DFT results

DFT-r2SCAN predicts that the Mo_Cu–F_Cu defect pair in copper in Fm-3m (108-site supercell, 4.14 Å apart, on lattice sites 3.57 Å apart, sharing no host neighbours) has a change in total relaxation volume on association of the two defects of 0.4 Å³, a maximum displacement d_max of the host atoms of 0.07 angstrom, a q_Bader(Mo) of 0.53 e, a nearest Mo–Cu separation of 2.56 angstrom, an off-center displacement of Mo of 0.00 angstrom and a q_Bader(F) of -0.75 e. DFT-r2SCAN gives a pair of substitutional copper (replacing aluminum) and interstitial boron atoms in aluminum in Fm-3m (4.41 Å pair in a 108-site cell, 1 host atom common to both first shells, B–Al coordination number 6) a change in total relaxation volume on association of the two defects of 0.1 Å³, a maximum displacement d_max of the host atoms of 0.19 angstrom, a q_Bader(Cu) of -0.84 e, a nearest Cu–Al separation of 2.66 angstrom, an off-center displacement of Cu of 0.02 angstrom and a q_Bader(B) of -3.61 e. DFT-r2SCAN gives the complex of substitutional Al_Ir with off-centre O_Ir in iridium in Fm-3m (cell with 108 lattice sites, actual separation 4.57 Å, nominal site separation 3.85 Å, no bridging host atom, O 3-fold coordinated to Ir) a change in total relaxation volume on association of the two defects of 0.3 Å³, a maximum displacement d_max of the host atoms of 0.11 angstrom, a q_Bader(Al) of 2.24 e, a nearest Al–Ir separation of 2.70 angstrom, an off-center displacement of Al of 0.02 angstrom and a q_Bader(O) of -0.79 e.